We ran PET-OMat-S (machine-learned potential) on tetragonal Ta2RuCu (P4mm) and found that its lowest Γ-point phonon frequency excluding acoustic modes (imaginary reported as negative) is 126.6 cm-1.

We ran MACE-MPA-0 (machine-learned potential) on orthorhombic TaNb3Sb4 (Pmm2) and found that its lowest Γ-point phonon frequency excluding acoustic modes (imaginary reported as negative) is 58.60 cm-1.

We ran DFT-PBE on tetragonal TiWAl6 (P4/mmm) ((001)-plane biaxial strain: -1.6%) and found that its lowest Γ-point phonon frequency excluding acoustic modes (imaginary reported as negative) is 131.7 cm-1.

Measurements on AgNO3 (Pbca) find a refractive index of 1.729 (at 589 nm). When rhombohedral lunar caustic (AgNO3) (R-3c) is calculated with DFT (r2SCAN), the lowest Γ-point phonon frequency excluding acoustic modes (imaginary reported as negative) is -44.16 cm-1, the ε_∞ (isotropic average) is 3.478 and the direction-averaged n(0) is 1.865.

When cubic Zn2HfO4 (Fd-3m) is calculated with SevenNet-0+D3(BJ) (machine-learned potential), the lowest Γ-point phonon frequency excluding acoustic modes (imaginary reported as negative) is 104.8 cm-1.

When trigonal Cd2AsCl (P3m1) ((0001)-plane biaxial strain: -3.6%) is calculated with DFT-PBE, the lowest Γ-point phonon frequency excluding acoustic modes (imaginary reported as negative) is 25.28 cm-1.

We ran PBEsol+D3(BJ)-ATM on α-MgH2 (P42/mnm) and found that its lowest Γ-point phonon frequency excluding acoustic modes (imaginary reported as negative) is 184.3 cm-1 and its ε_∞ (isotropic average) is 4.187.

When tetragonal Sr2CdWS6 (I4/m) is calculated with PET-OMat-S (machine-learned potential), the lowest Γ-point phonon frequency excluding acoustic modes (imaginary reported as negative) is -80.86 cm-1.